{"compound": "wurtzite AlN", "space_group": "P63mc", "system": "C on N's site next to Ca on Al's site, charge +1, spin 1/2, about Cs symmetry, nucleus: Al with 4 N at 1.85 to 1.91 Å, 1.91 Å from the atom with the most spin, mean of 2 alike", "method": "PBEsol on HSE06 geometries", "remark": "this charge is never the stable one", "atomic spin population (Voronoi partitioning) [electrons]": -0.002}
{"compound": "gaseous TiCp(NH2)3", "system": "name: triamido(cyclopentadienyl)titanium", "method": "G0W0@ωB97X-D3(BJ)//ωB97X-D3(BJ)", "remark": "not checked against measurements", "BE of occupied level 1 (levels counted from the highest, degeneracies grouped) [eV]": 8.5, "BE of occupied level 2 (levels counted from the highest, degeneracies grouped) [eV]": 9.0, "BE of occupied level 3 (levels counted from the highest, degeneracies grouped) [eV]": 9.4, "BE of occupied level 4 (levels counted from the highest, degeneracies grouped) [eV]": 9.6, "BE of occupied level 5 (levels counted from the highest, degeneracies grouped) [eV]": 12.0, "BE of occupied level 6 (levels counted from the highest, degeneracies grouped) [eV]": 12.1}
{"compound": "amorphous InGaZnO4 quenched at 3 K/ps", "system": "O atom (neighbours Ga at 1.89 Å (which has 5 O), Zn at 1.95 Å (4 O), In at 2.16 Å (6 O)), quenched, defect-free, sample ID 8, 1 eV broadening applied, energy calibrant: measured ZnO peak", "method": "r2SCAN with a full core hole", "remark": "not checked against measurements; a learned potential made the glass", "O K-edge XANES peak height (absolute cross section, peak 1 of 3) [Mb]": 0.96, "maximum cross-section σ_max of O K-edge absorption peak 2 of 3 [Mb]": 0.90, "σ_peak (O K-edge XAS, peak 3 of 3) [Mb]": 0.39}
{"compound": "cubic Y2O3", "space_group": "Ia-3", "system": "Zr on Y's site next to a vacancy of O, charge 0, spin 1/2, on the Y site with 6 O at a mean 2.28 Å, about C1 symmetry, nucleus: O with 4 Y at 2.23 to 2.30 Å, 4.28 Å from the atom with the most spin", "method": "HSE06", "¹⁷O isotropic hyperfine coupling constant [MHz]": -7.82, "uniaxial hyperfine constant b of the oxygen-17 nucleus (A∥ = a + 2b) [MHz]": -2.54, "quadrupolar coupling constant χ of oxygen-17 [MHz]": -0.82, "quadrupole asymmetry parameter": 0.81, "atomic spin population (Voronoi partitioning) [electrons]": 0.044, "PAW-sphere s spin population of the atom [electrons]": 0.001}
{"compound": "elementary step AlH2(CH2CHCH2)* + * → AlH(CH2CHCH2)* + H* on NiAl(100) with Al termination", "method": "rev-vdW-DF2", "remark": "this method puts whole depositions too far uphill", "reaction energy for separately adsorbed reactants and products [eV]": -0.05}
{"compound": "transition state 2 of the Si(NHSiH3)2(NH2)-NHSiH3 + H2PO4⁻ reaction in water (Si-N cleavage, silicon nitride cluster model)", "system": "3 further explicit waters, etchant at 1 mol/L, associative path; at this point: H transfer", "method": "B3LYP-D4/C-PCM", "internuclear distance of the scissile Si–N bond to the leaving group [angstrom]": 1.829, "imag. freq. (abs. value) [1/cm]": 1017}
{"compound": "amorphous In-Zn-O with In:Zn = 2:1", "system": "O atom (bonded to 3 In and 1 Zn; 3.44 Å from the defect) at interstitial H (charge -1; as H on metal; nearest metals In at 1.9 Å, In at 2.0 Å, In at 2.2 Å, In at 3.0 Å and Zn at 3.3 Å)", "method": "r2SCAN", "remark": "such values missed their lab check; a learned potential made the glass; usually not the lowest form at this charge; includes a lasting rearrangement of the glass", "NQCC C_Q for ¹⁷O [MHz]": 2.84, "η (EFG)": 0.38}
{"compound": "Ga at the As site near the cation-terminated In0.5Ga0.5As(001) interface with Al2O3 on top", "system": "within the In0.5Ga0.5As layer, 0.7 Å from its lower (001) face (cation-terminated) adjoining Al2O3 at interface 2, first shell 2 Ga + 2 In", "method": "HISS", "remark": "one site in one model; one charge is only metastable; includes a wider rearrangement of the stack; not converged with the cell's size; its depth differs with its charge; the same calculation in HSE06 missed its lab check", "energy of the 0/-1 transition level relative to the valence-band edge of In0.5Ga0.5As [eV]": 1.24, "energy of the 0/-2 transition level relative to the valence-band edge of In0.5Ga0.5As [eV]": 1.07}
{"compound": "the aqueous oxidation of the Ge-Si bond of Ge(OH)3-SiH3 (a cluster model of SiGe) by H2O2 with F⁻", "system": "3 further explicit waters, etchant at 1 mol/L, its parts already together, an alternative to the lowest path found, multistep oxidation", "method": "ωB97M-V/C-PCM//B3LYP-D4", "remark": "this method missed its lab check; ωB97M-V's barriers for Ge and SiGe are far above those from measured etch rates", "Gibbs free energy of activation ΔG‡ at 25 °C for the greatest climb from the reactants or any previously reached minimum [kJ mol⁻¹]": 95.2}
{"compound": "initially bare W(100), after adsorbing 30.0 F per nm²", "system": "removal of one surface atom as WF6(g), 0.80 nm² cell", "method": "r2SCAN+rVV10", "remark": "not checked against measurements; a rebuilt layer, which a real surface needn't reach; an upper bound; r2SCAN+rVV10's magnetism here may be an artefact", "ΔE_rem (minimum over sites found, any ligands supplied by the surface) [eV]": 0.81}
{"compound": "H out-diffusion at the Pd(111) surface", "system": "Γ_H = 10.1 nm⁻² (6 atoms per cell), only the most weakly bound adatom moves, most stable site 2.15–4.3 Å deep → most stable site 0–2.15 Å deep, over-the-barrier only (no tunneling)", "method": "r2SCAN+rVV10 + harmonic transition-state theory on rescaled rev-vdW-DF2 geometries and vibrations", "remark": "not checked against measurements", "log₁₀(k/s⁻¹) at 200 °C": 9.8, "log₁₀(k/s⁻¹) at 300 °C": 10.2, "log₁₀(k/s⁻¹) at 400 °C": 10.5}
{"compound": "NbAl3", "space_group": "I4/mmm", "system": "interstitial S, under 1 bar each of H2S and H2, if no compound forms", "method": "r2SCAN", "remark": "not checked against measurements", "log₁₀ ceq (dissolved S atoms per host atom, T = 100 °C)": -57.7, "log₁₀ ceq (dissolved S atoms per host atom, T = 400 °C)": -33.3, "log₁₀ ceq (dissolved S atoms per host atom, T = 800 °C)": -21.8}
{"compound": "F-terminated Si(100)-(2×1) (one F per dimer atom)", "system": "etch step (*Si)2SnF2 → the surface without it + SnF2(g) (SnF2 leaving; once the site has reacted with 1 F2; Sn in place of the reacting Si atom), simulation cell of 1.18 nm²", "method": "r2SCAN+rVV10", "remark": "the saddle covers only a later part of the step; the saddle may be that of another motion; so low a frequency is only rough", "TS imag. freq. (lower limit) [1/cm]": 67}
{"compound": "Ge(110) with one H bonded to every outermost Ge atom", "system": "etch step (*Ge)GeH3 + H(g) → *Ge• + GeH4(g) (H• breaking the last Ge-Ge back bond; once the site has reacted with 2 H2), surface area of 1.36 nm² per cell", "method": "r2SCAN+rVV10", "remark": "this method missed its lab check on barriers; no saddle was found; semilocal DFT tends to lower or remove radicals' barriers", "Ea from the initial state of the path [eV]": 0.00, "maximum energy climb along the path through desorption, from any state to a later one [eV]": 0.25}
{"compound": "a-Si2N2O bearing 1.7 NH2, 3.4 OH and 3.4 NH nm⁻², after adsorption of 3.4 HCl nm⁻²", "system": "removal of one surface atom as H2O(g), surface area of 1.18 nm² per cell", "method": "r2SCAN+rVV10", "remark": "not checked against measurements; a rebuilt layer, which a real surface needn't reach; an upper bound; one patch of a glass that a learned potential made; the starting surface has a lower form", "ΔE_rem (minimum over sites found, any ligands supplied by the surface) [eV]": 1.43}
{"compound": "CoAl", "space_group": "Pm-3m", "system": "P trapped at a vacancy of Al, P next to 8 Co and 6 Al, including the vacancy's formation, P taken from P2 gas, removed Al referred to the pure element", "method": "r2SCAN", "remark": "not checked against measurements; run without spin, though r2SCAN would give the crystal moments", "dissolution energy neglecting zero-point vibrations [eV]": 0.14, "ZPE-corrected solution energy [eV]": 0.17}
{"compound": "clean Si(001)-(2×1) surface, εxx = εyy = +1.5%", "system": "reaction Ge (adatom) + Si (top layer) → Ge (top layer) + Si (adatom) (an adatom's exchange into the top layer), A = 2.44 nm² per surface cell", "method": "rev-vdW-DF2//r2SCAN+rVV10", "remark": "not checked against measurements; a bare dimer is flat rather than buckled in some state; a spin crossing wasn't calculated; its electronic state is in doubt; on this stretched face a flat dimer may be lower", "ΔE‡ (largest minimum-to-saddle-point energy rise) [eV]": 1.14}
{"compound": "Mo(CO)6(ads) on clean Ti(0001)", "system": "non-dissociative adsorption, θ = 0.84 nm⁻²", "method": "rev-vdW-DF2", "remark": "the program warned about an electronic state; at best metastable, as a reacted form is lower in r2SCAN+rVV10", "shortest interfacial Mo-Ti bond, adsorbate Mo to substrate Ti [angstrom]": 2.70}
{"compound": "rock salt magnesium oxide", "system": "manganese substituting for magnesium (MnMg), charge +1, spin 2, about D4h symmetry, nucleus: Mn with 6 O at 1.98 to 2.17 Å, part of the defect and with the most spin", "method": "PBEsol on HSE06 geometries", "remark": "not checked against measurements", "manganese-55 quadrupolar coupling constant [MHz]": -51.9}
{"compound": "unmodified copper (100)", "system": "ordered monolayer of the carboxylic acid C12H25NO2 (R-COOH → RCOO* + ½ H2, R = 11-aminoundecyl), 2-molecule cell, 5.26 molecules/nm²", "method": "optB88-vdW on rev-vdW-DF2 geometries", "remark": "not checked against measurements; noisy by about 0.05 eV", "work function of the unfunctionalized surface [eV]": 4.85}
{"compound": "amorphous Ga-Zn-O with Ga:Zn = 1:5", "system": "O atom (bonded to 1 Ga and 2 Zn; 3.03 Å from the defect) at interstitial H (charge +1; as a hydroxyl; nearest metals Zn at 2.4 Å, Zn at 2.4 Å, Zn at 2.5 Å, Zn at 2.5 Å and Zn at 2.7 Å)", "method": "r2SCAN", "remark": "not checked against measurements; a learned potential made the glass; without the cell's charged background, about 0.2 eV higher per unit of positive charge; with the core hole its sign may differ", "initial-state ΔBE(O 1s) vs. the O mean in the defect-free film [eV]": 0.07, "defect-induced initial-state shift in the O 1s binding energy of the same atom [eV]": 0.14}
{"compound": "quartz (silica)", "space_group": "P3_221", "system": "copper–hafnium complex (Cu_i–Hf_Si), charge 0, spin 1/2, about C1 symmetry, nucleus: O with 1 Si at 1.59 Å and 1 Hf at 1.98 Å, 2.64 Å from the atom with the most spin", "method": "PBEsol on HSE06 geometries", "remark": "this charge is never the stable one", "¹⁷O isotropic hyperfine coupling constant [MHz]": -35.0, "uniaxial hyperfine constant b of the oxygen-17 nucleus (A∥ = a + 2b) [MHz]": -13.8, "quadrupolar coupling constant χ of oxygen-17 [MHz]": -2.40, "atomic spin population (Voronoi partitioning) [electrons]": 0.102}
{"compound": "clean TiN(100) slab", "system": "surface Ti atom (bonded to 5 N, and to S of the adsorbate; 0.1 Å below the adsorbate-free surface's top heavy atom) beside intact adsorbed SO2, 0.86 nm⁻² coverage", "method": "r2SCAN ΔSCF on r2SCAN+rVV10 geometries", "remark": "its lab check passed, but had no case like this; its calibration, in a metal, may not carry over", "EB(Ti 2p3/2) (EF = 0, calibrated to one experimental line) [eV]": 454.79}
{"compound": "iridium monosilicide (IrSi)", "space_group": "Pnma", "system": "MnP-type, b < a < c, (001)[010] shear, all other stress components relaxed", "method": "RPBE", "remark": "not checked against measurements", "critical engineering shear strain at the stress peak [%]": 12.2}
{"compound": "aqueous Si-N bond scission in Si(NHSiH3)2F-NHSiH3 (a cluster representing silicon nitride) by H3PO4 in the presence of H3O⁺", "system": "1 M pre-complexed etchant, +3 explicit H2O, associative route", "method": "ωB97M-V/SMD//B3LYP-D4", "remark": "this method missed its lab check; the change with temperature is unreliable; ωB97M-V's Si-N barriers are far below those from measured etch rates", "Gibbs free energy of activation ΔG‡ at 80 °C for the greatest climb from the reactants or any previously reached minimum [kJ mol⁻¹]": 39.9, "lg(k/s⁻¹) per bond from Eyring theory at 80 °C and c(preassociated etchant) = 1 mol/L": 7.0, "Gibbs free energy of activation ΔG‡ at 160 °C for the greatest climb from the reactants or any previously reached minimum [kJ mol⁻¹]": 55.9, "lg(k/s⁻¹) per bond from Eyring theory at 160 °C and c(preassociated etchant) = 1 mol/L": 6.2}
{"compound": "gaseous GeH2(PH3)", "system": "name: dihydrido(phosphine)germanium", "method": "binary-encounter-Bethe (BEB) theory on Hartree-Fock orbitals with an ωB97M-V threshold", "remark": "this method missed its lab check", "total electron-impact ionization cross section at the peak [Å²]": 9.83}
{"compound": "amorphous multicomponent oxide with In, Ga and Zn cations in a mole ratio of 1:2:1", "system": "metal atom (of those within 4 Å) whose 1s level changes most at an O vacancy (charge +2)", "method": "r2SCAN", "remark": "such values missed their lab check; a learned potential made the glass; some sites include a lasting rearrangement of the glass", "zinc-67 quadrupolar coupling magnitude C_Q averaged across 12 sites where the atom is zinc [MHz]": 43.2, "min abs(C_Q) of ⁶⁷Zn over 12 sites where the atom is Zn [MHz]": 22.0, "maximum absolute nuclear quadrupole coupling constant C_Q of zinc-67 among 12 sites where that atom is zinc [MHz]": 60.6, "standard deviation (1σ) of the magnitude of the ⁶⁷Zn quadrupolar coupling constant C_Q over 12 Zn sites [MHz]": 12.5, "magnitude of the ⁶⁷Zn quadrupole coupling constant C_Q (e²qQ/h), mean of 6 sites bonded to 3 O [MHz]": 52.7, "magnitude of the ⁶⁷Zn quadrupole coupling constant C_Q (e²qQ/h), mean of 6 sites bonded to 4 O [MHz]": 33.7}
{"compound": "tungsten disilicide (WSi2)", "space_group": "I4/mmm", "system": "one S atom captured by the W monovacancy", "method": "RPBE on rescaled r2SCAN geometries", "remark": "not checked against measurements", "log₁₀ cv for 50% S trapping at 100 °C (cv in vacancies per host atom)": -63.1, "log₁₀ cv for 50% S trapping at 400 °C (cv in vacancies per host atom)": -35.3, "log₁₀ cv for 50% S trapping at 800 °C (cv in vacancies per host atom)": -22.5}
{"compound": "pre-reaction complex of the gas-phase protonolysis MoO2Cl2 + CH3C(O)OH → MoO2(CH3C(O)O)Cl + HCl", "system": "spin multiplicity 1", "method": "ωB97M-V//ωB97X-D3(BJ)", "remark": "not checked against measurements", "relative enthalpy at 298 K (vs. separated reactants) [kJ mol⁻¹]": -43.7}
{"compound": "amorphous In-Ga-O with In:Ga = 2:1", "system": "O atom (bonded to 4 In; 2.92 Å from the defect) at an O vacancy holding two H (charge +2; as one H on metal and a hydroxyl; the missing O was bonded to 2 In and 2 Ga; nearest metals Ga at 1.8 Å, Ga at 1.9 Å, In at 2.7 Å, In at 3.2 Å and Ga at 3.5 Å)", "method": "r2SCAN", "remark": "not checked against measurements; a learned potential made the glass; includes a lasting rearrangement of the glass; without the cell's charged background, about 0.2 eV higher per unit of positive charge; with the core hole its sign may differ", "initial-state ΔBE(O 1s) vs. the O mean in the defect-free film [eV]": 0.05, "defect-induced initial-state shift in the O 1s binding energy of the same atom [eV]": -0.29}
{"compound": "V_O–N pair near the monoclinic HfO2(001)/amorphous SiO2 heterointerface", "system": "0.8 Å from interface 2 in m-HfO2", "method": "HSE06", "remark": "one site in one model; not checked against measurements", "dissociation energy for release of a free N atom, defect charge q = +1 in both initial and final states [eV]": 4.09, "dissociation energy for release of a free N atom, defect charge q = 0 in both initial and final states [eV]": 5.64, "dissociation energy for release of a free N atom, defect charge q = -1 in both initial and final states [eV]": 8.57, "binding energy (positive if bound) relative to a free N atom (Fermi level at the CBM of monoclinic HfO2) [eV]": 8.57}
{"compound": "ZrSi2", "space_group": "Cmcm", "system": "free-standing 1.73 nm thick (010) film, 11 atomic layers, both faces Si-terminated and cut 2.14 Å above the next Zr layer", "method": "RPBE on rescaled r2SCAN geometries", "remark": "this method missed its lab check on elements' work functions", "work function [eV]": 5.18}